Simulation summary

Q: What does transition-state theory on ωB97M-V//r2SCAN+rVV10 give for (cyclopentadienyl)trimethoxohafnium adsorbed on a full inhibitor layer of acetic acid (bound by AcOH + OH* → C2H3O2* + H2O; 6.7 per nm²), less one molecule per cell, on amorphous HfO2 with 6.7 OH per nm² (1.19 nm² cell, gas at 10 Pa) (remark: not checked against measurements; one patch of a glass that a learned potential made; with estimated vibrations)?
A: The log10 of the equilibrium fractional coverage by the intact molecule, ignoring reactions (250 °C) is -5.0.

Task: estimate the transition-state theory on r2SCAN+rVV10 result for bis(ethylcyclopentadienyl)ruthenium adsorbed on a full inhibitor layer of (3-aminopropyl)triethoxysilane (bound by APTES → SiC9H22NO3* + H*; 1.7 per nm²) on amorphous Si₃N₄ with 4.3×10¹⁴ cm⁻² NH₂ and 4.3×10¹⁴ cm⁻² NH (in-plane cell area 1.16 nm², pressure of the gas 10 Pa) (remark: not checked against measurements; one patch of a glass that a learned potential made; the reference layer relaxed to a lower form; the slab has a lower form; with estimated vibrations).
Answer: log10 of the equilibrium fractional coverage by the intact molecule, ignoring reactions (250 °C) -6.4

Task: estimate the transition-state theory on rev-vdW-DF2//r2SCAN+rVV10 result for MoCl5 adsorbed on a full inhibitor layer of aniline (bound by aniline → C6H6N* + ½ H2; 3.9 per nm²), less one molecule per cell, on clean Cu(100) (in-plane cell area 1.01 nm², pressure of the gas 10 Pa) (remark: not checked against measurements; the inhibitors move aside, over an unknown barrier; with estimated vibrations).
Answer: log10 of the equilibrium fractional coverage by the intact molecule, ignoring reactions (400 °C) 0.0

Task: estimate the transition-state theory on rev-vdW-DF2//r2SCAN+rVV10 result for tricarbonyl(trimethylenemethane)ruthenium adsorbed on a full inhibitor layer of (dimethylamino)trimethylsilane (bound by SiMe3(NMe2) → SiC5H14N* + ½ H2; 1.9 per nm²) on clean Ru(0001) (in-plane cell area 1.57 nm², pressure of the gas 10 Pa) (remark: not checked against measurements; it binds more strongly between the inhibitors; with estimated vibrations).
Answer: log10 of the equilibrium fractional coverage by the intact molecule, ignoring reactions (250 °C) -11.3

Task: estimate the transition-state theory on optB88-vdW//r2SCAN+rVV10 result for H2O adsorbed on a full inhibitor layer of octylphosphonic acid (bound by OctPO3H2 + OH* → PC8H18O3* + H2O; 4.1 per nm²) on amorphous SiO₂ with 4.1×10¹⁴ OH/cm² (in-plane cell area 1.45 nm², pressure of the gas 10 Pa) (remark: r2SCAN+rVV10 missed its lab check on layers' densities and losses; one patch of a glass that a learned potential made; the reference surface relaxed to a lower form; the slab has a lower form).
Answer: log10 of the equilibrium fractional coverage by the intact molecule, ignoring reactions (250 °C) -4.9

Task: estimate the transition-state theory on r2SCAN+rVV10 result for H2 adsorbed on amorphous WO3 with 4.1 OH per nm² (a model of tungsten's native oxide), carrying the product of O-H* + Ru(dmbd)(CO)3 → O-Ru(CO)3(dmbd·H)* (1.46 nm² cell, gas at 10 Pa) (remark: not checked against measurements; one patch of a glass that a learned potential made).
Answer: log10 of the equilibrium fractional coverage by the intact molecule, ignoring reactions (250 °C) -7.8

Task: estimate the transition-state theory on r2SCAN+rVV10 result for Mo(CO)6 adsorbed on a full inhibitor layer of N,N-dimethylaniline (bound by PhNMe2 → C8H10N* + ½ H2; 2.0 per nm²) on clean Mo(110) (in-plane cell area 1.54 nm², pressure of the gas 10 Pa) (remark: not checked against measurements; with estimated vibrations).
Answer: log10 of the equilibrium fractional coverage by the intact molecule, ignoring reactions (250 °C) -7.4

Task: estimate the transition-state theory on HSE06-D3(BJ)//r2SCAN+rVV10 result for Mo(CO)6 adsorbed on a full inhibitor layer of octylphosphonic acid (bound by OctPO3H2 → OctPO3H2*; 4.5 per nm²) on amorphous Al2O3 with 7.2 OH per nm² (1.11 nm² cell, gas at 10 Pa) (remark: not checked against measurements; one patch of a glass that a learned potential made; the reference layer relaxed to a lower form; the slab has a lower form; with estimated vibrations).
Answer: log10 of the equilibrium fractional coverage by the intact molecule, ignoring reactions (250 °C) -8.2

Q: What does transition-state theory on rev-vdW-DF2//r2SCAN+rVV10 give for tris(methylcyclopentadienyl)yttrium adsorbed on a full inhibitor layer of butanethiol (bound by BuSH → C4H9S* + ½ H2; 5.6 per nm²), less one molecule per cell, on bare TiN(100) (1.78 nm² cell, gas at 10 Pa) (remark: not checked against measurements; its electronic state is in doubt; the reference layer relaxed to a lower form; with estimated vibrations)?
A: The log10 of the equilibrium fractional coverage by the intact molecule, ignoring reactions (250 °C) is -9.7.

Task: estimate the transition-state theory on optB88-vdW//r2SCAN+rVV10 result for H2 adsorbed on Cu2O(100) with 5.6 bridging OH per nm² (a model of copper's native oxide), carrying the product of O-H* + Mo(NtBu)2(NMe2)2 → O-Mo(NtBu)2(NMe2)* + HNMe2 (1.43 nm² cell, gas at 10 Pa) (remark: not checked against measurements).
Answer: log10 of the equilibrium fractional coverage by the intact molecule, ignoring reactions (250 °C) -7.7

Task: estimate the transition-state theory on r2SCAN+rVV10 result for tricarbonyl(trimethylenemethane)ruthenium adsorbed on a full inhibitor layer of pyridine (bound by pyridine → C5H4N* + ½ H2; 4.2 per nm²), less one molecule per cell, on clean Pt(111) (in-plane cell area 1.67 nm², pressure of the gas 10 Pa) (remark: not checked against measurements; it binds more strongly between the inhibitors; with estimated vibrations).
Answer: log10 of the equilibrium fractional coverage by the intact molecule, ignoring reactions (250 °C) -8.6

Task: estimate the transition-state theory on rev-vdW-DF2//r2SCAN+rVV10 result for dimethylbis(methylcyclopentadienyl)hafnium adsorbed on a full inhibitor layer of butanethiol (bound by BuSH → C4H9S* + ½ H2; 6.1 per nm²), less one molecule per cell, on clean W(110) (in-plane cell area 1.48 nm², pressure of the gas 10 Pa) (remark: not checked against measurements; the reference layer relaxed to a lower form; with estimated vibrations).
Answer: log10 of the equilibrium fractional coverage by the intact molecule, ignoring reactions (250 °C) -9.8

Task: estimate the transition-state theory on optB88-vdW//r2SCAN+rVV10 result for trimethoxy(propyl)silane adsorbed on clean Co(0001) (in-plane cell area 1.47 nm², pressure of the gas 10 Pa) (remark: not checked against measurements).
Answer: log10 of the equilibrium fractional coverage by the intact molecule, ignoring reactions (250 °C) -3.5

Task: estimate the transition-state theory on rev-vdW-DF2//r2SCAN+rVV10 result for H2O adsorbed on a full inhibitor layer of pyridine (bound by pyridine → C5H4N* + H*; 2.0 per nm²) on amorphous MoO₃ with 4.1 × 10¹⁴ OH/cm² (model of Mo native oxide) (in-plane cell area 1.46 nm², pressure of the gas 10 Pa) (remark: r2SCAN+rVV10 missed its lab check on layers' densities and losses; a structure isn't fully relaxed; its electronic state is in doubt; one patch of a glass that a learned potential made).
Answer: log10 of the equilibrium fractional coverage by the intact molecule, ignoring reactions (250 °C) -7.5

Q: What does transition-state theory on rev-vdW-DF2//r2SCAN+rVV10 give for (dimethylamino)trimethylsilane adsorbed on bare β-Mo2N(001) (in-plane cell area 1.44 nm², pressure of the gas 10 Pa) (remark: not checked against measurements; its electronic state is in doubt; r2SCAN+rVV10's magnetism here may be an artefact; the slab has a lower form)?
A: The log10 of the equilibrium fractional coverage by the intact molecule, ignoring reactions (250 °C) is -3.0.

Q: What does transition-state theory on optB88-vdW//r2SCAN+rVV10 give for (dimethylamino)trimethylsilane adsorbed on θ-TaN(0001), with a full layer of NH in the places of the next N (in-plane cell area 0.89 nm², pressure of the gas 10 Pa) (remark: not checked against measurements; a structure isn't fully relaxed; its electronic state is in doubt)?
A: The log10 of the equilibrium fractional coverage by the intact molecule, ignoring reactions (250 °C) is -6.7.

Q: What does transition-state theory on r2SCAN+rVV10 give for tricarbonyl(trimethylenemethane)ruthenium adsorbed on a full inhibitor layer of aniline (bound by aniline + OH* → C6H6N* + H2O; 3.3 per nm²), less one molecule per cell, on hydroxylated h-La₂O₃(0001) with 10.0 OH nm⁻² (in-plane cell area 1.20 nm², pressure of the gas 10 Pa) (remark: not checked against measurements; the slab has a lower form; the surface has many forms, and lower ones may exist; with estimated vibrations)?
A: The log10 of the equilibrium fractional coverage by the intact molecule, ignoring reactions (250 °C) is -6.7.

Task: estimate the transition-state theory on optB88-vdW//r2SCAN+rVV10 result for (1,3-cyclohexadiene)(p-cymene)ruthenium adsorbed on hydroxylated monoclinic ZrO₂(1̄11) facet bearing 4.5 bridging OH groups per square nanometer (in-plane cell area 1.33 nm², pressure of the gas 10 Pa) (remark: not checked against measurements).
Answer: log10 of the equilibrium fractional coverage by the intact molecule, ignoring reactions (250 °C) -3.3

Task: estimate the transition-state theory on optB88-vdW//r2SCAN+rVV10 result for H2 adsorbed on Si(100)-(2×1), with one H on each dimer atom, carrying the product of Si-H* + Ru(C6H6)(chd) → Si-Ru(C6H6)(chd·H)* (in-plane cell area 1.18 nm², pressure of the gas 10 Pa) (remark: not checked against measurements).
Answer: log10 of the equilibrium fractional coverage by the intact molecule, ignoring reactions (250 °C) -7.0